| compound | symmetry | system | functional | remark | εs | experimental value |
|---|---|---|---|---|---|---|
| CsSrH₂F | P4/mmm | at 1.5 gigapascals | PBEsol | - | 17.9 | - |
| K2ZnSnTe4 | I-42m | - | r2SCAN | doubtful | 11.0 | - |
| Li₂MgBr₂Cl₂ | Cmmm | - | r2SCAN | - | 13.1 | - |
| LiCa2NSe | P4/mmm | - | r2SCAN | doubtful | 20.1 | - |
| antifluorite magnesium methanide | - | under biaxial strain of -1.5% in the (001) plane | PBEsol | - | 15.9 | - |
| Rb₂CaCl₂I₂ | I4/mmm | at 4.5 gigapascals | r2SCAN | - | 5.5 | - |
| ordered Ga₀.₂Al₀.₈N | Imm2 | - | PBEsol | - | 8.9 | - |
| orthorhombic CZSiS | - | at 10 gigapascals | r2SCAN | - | 8.5 | - |
| MgHgZn₂S₄ | I4̄2m | - | PBEsol | - | 10.2 | - |
| Na3H2At | I4/mmm | -1% biaxial strain in the (001) plane | r2SCAN | - | 10.0 | - |
| SnO2 | Pnma | - | r2SCAN | - | 8.8 | SnO2 (P42/mnm): static permittivity = 9 (ceramic) |
| BaPdS₂O₆ | C2/c | - | PBEsol | - | 8.0 | - |
| AgAlSiSe4 | I-4 | +1% uniaxial strain along [001] | PBEsol | - | 9.8 | - |
| MgZn₄SSe₄ | R3m | - | PBEsol | - | 9.6 | - |
| Ag₂VPO₆ | C2/m | at 6 gigapascals | r2SCAN | - | 13.5 | - |
| ZnHfF₆ | R3̄ | - | PBEsol | - | 6.9 | - |
| RbMgTlF₄ | I4mm | under biaxial strain of +2.4% in the (001) plane | r2SCAN | - | 16.4 | - |
| Ga4AlAs5 | I-4 | - | r2SCAN | doubtful | 12.7 | - |
| CaHe₂TiF₆ | Fm3̄m | - | PBEsol | - | 6.7 | - |
| GaAl₄As₂P₃ | I4̄m2 | - | PBEsol | doubtful | 11.6 | - |
| CsRbLiBi | P2₁/m | - | r2SCAN | doubtful | 11.4 | - |
| Ruddlesden-Popper dibarium stannate | - | uniaxial [110] strain of +2%, laterally clamped | PBEsol | - | 22.1 | - |
| Lu2BiAsO8 | C2 | -2.4% biaxial strain in the (001) plane | r2SCAN | - | 16.2 | - |
| Zn₃SSeTe | Cm | shear strain of +1.12% between the [001] and [010] directions | r2SCAN | - | 9.8 | - |